{"formula": "glassy 71.3SnO2·14.9Ga2O3·13.8WO3", "xc": "r²SCAN with HSE06's shift", "remark": "a learned potential made the glass", "calculated Tauc gap [eV]": 3.208, "optical constant n at 633 nm": 2.001}
{"formula": "glassy 75.8HfO2·24.2Sc2O3", "xc": "r²SCAN", "remark": "a learned potential made the glass", "DC dielectric constant": 20.127}